With GW (G0W0 from r²SCAN), we obtain for HgCs4P2 (R-3m) a calculated E_g^dir of 1.887 eV.